formula & system & method & remark & E$_B$(O 1s) − ⟨E$_B$(O 1s, defect-free film)⟩ [eV] \\
\hline
non-crystalline InGaZnO$_4$ & O atom (neighbours Zn at 1.94 Å (which has 5 O), Zn at 2.00 Å (4 O), In at 2.06 Å (5 O), Zn at 2.20 Å (6 O); 3.27 Å from the defect) at an O vacancy holding one H (charge -1; as H on metal; the missing O was bonded to 3 In and 1 Ga; nearest metals In at 2.1 Å, In at 2.3 Å, Ga at 2.4 Å, In at 2.6 Å and Ga at 3.7 Å) & r2SCAN ΔSCF & not checked against measurements; a learned potential made the glass; metals trap two of the electrons, and in HSE06 such forms are almost never as stable as charge +1; without the cell's charged background, about 0.2 eV higher per unit of positive charge & -0.87 \\